DFT results

ferroelectric orthorhombic zirconia, Pd_Zr defect, dopant-favourable growth limit, (Δμ_Pd, Δμ_Zr) = (-0.08, -8.99) eV with respect to the elements by r2SCAN with HSE06 band edges (remark: a lower state may be missing; not checked against measurements) => E_form at the VBM (q = +2) 0.73 eV
Dy2O3 (space group Ia-3), interstitial Zn, in the growth that favours it most, with chemical potentials relative to the elements of 0 eV for Zn by r2SCAN with HSE06 band edges (remark: a lower state may be missing; the guest's 4f shell is frozen; not checked against measurements) => E_form at the VBM (q = +2) -3.76 eV, E_form at the VBM (q = +1) 0.69 eV, E_form at the VBM (q = 0) 4.60 eV, E_form at the VBM (q = -1) 9.42 eV, E_form at the VBM (q = -2) 14.68 eV, formation energy (E_F = E_g/2) 1.69 eV